Computed values

PET-OMat-S (machine-learned potential) run on tetragonal Al₂CoTi in P4/mmm, No. 123 (remark: without LO-TO splitting) finished: highest optical phonon frequency at Γ = 339 cm⁻¹
LDA+U run on rhombohedral SrPbF₆ (strontium hexafluoroplumbate) in R3̄m, No. 166 (remark: without LO-TO splitting) finished: highest optical phonon frequency at Γ = 540 cm⁻¹
WC run on rhombohedral GaLuRb₂Br₆ in R3̄, No. 148 (remark: without LO-TO splitting) finished: highest optical phonon frequency at Γ = 174 cm⁻¹
PBEsol run on monoclinic BiLaBa₂O₆ in C2/m, No. 12 (remark: without LO-TO splitting) finished: highest optical phonon frequency at Γ = 630 cm⁻¹
EAM (force field) run on tetragonal AuTa in P4/nmm, No. 129, -2.4% uniaxial strain along [100] (remark: without LO-TO splitting) finished: highest optical phonon frequency at Γ = 133 cm⁻¹
r2SCAN run on tetragonal ordered NaBeAs₀.₂₅P₀.₇₅ in I4mm, No. 107, at 3 GPa (remark: without LO-TO splitting) finished: highest optical phonon frequency at Γ = 607 cm⁻¹
GFN1-xTB (tight binding) run on Cu3AgCl4 in I-42m, +1.6% biaxial strain in the (001) plane (remark: without LO-TO splitting) finished: highest optical phonon frequency at Γ = 248 cm⁻¹
MACE-MPA-0 (machine-learned potential) run on tetragonal ordered ZnS₀.₅Se₀.₅ in I4̄2d, No. 122 (remark: without LO-TO splitting) finished: highest optical phonon frequency at Γ = 286 cm⁻¹
r2SCAN run on trigonal Ta₂CN in P3m1, No. 156 (remark: without LO-TO splitting) finished: highest optical phonon frequency at Γ = 680 cm⁻¹
HSE06 run on tetragonal Y₄NS₃ in I4/mmm, No. 139 (remark: without LO-TO splitting) finished: highest optical phonon frequency at Γ = 390 cm⁻¹
r2SCAN run on orthorhombic Rh₃AsP in I2₁2₁2₁, No. 24, +0.8% biaxial strain in the (100) plane (remark: without LO-TO splitting) finished: highest optical phonon frequency at Γ = 398 cm⁻¹
PBEsol run on hexagonal AgCoNb in P6₃/mmc, No. 194 (remark: without LO-TO splitting) finished: highest optical phonon frequency at Γ = 241 cm⁻¹
SevenNet-0 (machine-learned potential) run on WVGe2Si2 in Cm (remark: without LO-TO splitting) finished: highest optical phonon frequency at Γ = 329 cm⁻¹
PBEsol run on rhombohedral AuGdF₆ in R3̄, No. 148 (remark: doubtful: the cells may be in different spin or electronic states, so their differences needn't come from the stated change; without LO-TO splitting) finished: highest optical phonon frequency at Γ = 538 cm⁻¹
r²SCAN+D3(BJ)-ATM run on K2CdSnS4 in I-4 (remark: without LO-TO splitting) finished: highest optical phonon frequency at Γ = 358 cm⁻¹
PBEsol run on monoclinic In₂BNP₂ in Cm, No. 8 (remark: without LO-TO splitting) finished: highest optical phonon frequency at Γ = 934 cm⁻¹
HSE06 run on tetragonal In₂AuLa₃ in P4/mmm, No. 123 (remark: without LO-TO splitting) finished: highest optical phonon frequency at Γ = 113 cm⁻¹
PBEsol run on cubic HgSrKAs in F4̄3m, No. 216 (remark: without LO-TO splitting) finished: highest optical phonon frequency at Γ = 148 cm⁻¹
PET-MAD-S 1.6 (machine-learned potential) run on In3Al2Sb2As3 in R3m, +2% uniaxial strain along [1-100] (remark: without LO-TO splitting) finished: highest optical phonon frequency at Γ = 354 cm⁻¹
PET-OMat-S (machine-learned potential) run on Ni5Ag3 in Cmmm, on the lattice of Pd5Ag3 (remark: without LO-TO splitting) finished: highest optical phonon frequency at Γ = 155 cm⁻¹
PBEsol run on rhombohedral SnPbSSe in R3m, No. 160 (remark: without LO-TO splitting) finished: highest optical phonon frequency at Γ = 185 cm⁻¹
MACE-MPA-0+D3(BJ) (machine-learned potential) run on orthorhombic ordered Sn₀.₅Ge₀.₅O₂ in Pmmm, No. 47 (remark: without LO-TO splitting) finished: highest optical phonon frequency at Γ = 822 cm⁻¹
PBEsol run on PbSiS2Se2 in C2 (remark: without LO-TO splitting) finished: highest optical phonon frequency at Γ = 528 cm⁻¹
r²SCAN+D4 run on tetragonal Cu₂BaO₂ in I4₁/amd, No. 141 (remark: without LO-TO splitting) finished: highest optical phonon frequency at Γ = 614 cm⁻¹
PBEsol run on ZnRh2In in Fm-3m (remark: without LO-TO splitting) finished: highest optical phonon frequency at Γ = 211 cm⁻¹
r2SCAN run on rhombohedral Ag₂LaKI₆ in R3, No. 146 (remark: without LO-TO splitting) finished: highest optical phonon frequency at Γ = 133 cm⁻¹
GFN1-xTB (tight binding) run on rhombohedral Al₄BP₅ in R3m, No. 160 (remark: without LO-TO splitting) finished: highest optical phonon frequency at Γ = 639 cm⁻¹
r2SCAN run on tetragonal Al₃P₂As in I4̄m2, No. 119 (remark: without LO-TO splitting) finished: highest optical phonon frequency at Γ = 449 cm⁻¹
PBEsol run on tetragonal ordered Ta₀.₅Nb₀.₅W₀.₅Mo₀.₅ in I4/mmm, No. 139, -1.5% biaxial strain in the (001) plane (remark: without LO-TO splitting) finished: highest optical phonon frequency at Γ = 257 cm⁻¹
optPBE-vdW run on LiHS in Ama2 (remark: without LO-TO splitting) finished: highest optical phonon frequency at Γ = 2568 cm⁻¹
SevenNet-l3i5 (machine-learned potential) run on NaCl-type scandium monoselenide, +0.75% biaxial strain in the (110) plane (remark: without LO-TO splitting) finished: highest optical phonon frequency at Γ = 230 cm⁻¹
PBEsol run on rhombohedral Sn₄PdCo₂ in R3̄m, No. 166 (remark: without LO-TO splitting) finished: highest optical phonon frequency at Γ = 216 cm⁻¹